DFT results

W₄MnB₄ (tungsten manganese boride) [Immm, No. 71] | DFT (r2SCAN) | crystallographic density Dx 14.50 g/cm3 | energy relative to the most stable decomposition products 49 meV per atom | cohesive energy 7.01 eV/atom | density of states at the Fermi level 0.30 per eV per atom
Ca₃ZnCoO₆ (calcium zinc cobalt oxide) [C2/c, No. 15] | r²SCAN+U | crystallographic density Dx 4.41 g/cm3 | energy relative to the most stable decomposition products 68 meV per atom
Ta5Ge [Pm] | DFT (r2SCAN) | crystallographic density Dx 15.40 g/cm3 | energy relative to the most stable decomposition products 61 meV per atom | cohesive energy 7.44 eV/atom | density of states at the Fermi level 0.60 per eV per atom
Cs1 I1 Te3 [P2₁, No. 4] | DFT (r2SCAN) | crystallographic density Dx 4.59 g/cm3 | energy relative to the most stable decomposition products 23 meV per atom | cohesive energy 2.44 eV/atom